Simulation summary

Formula, System, Functional, Surface energy per unit area [J/m^2]
CrB-type strontium monogermanide, "(001) facet, 10.3 Å film", r2SCAN meta-GGA, 0.63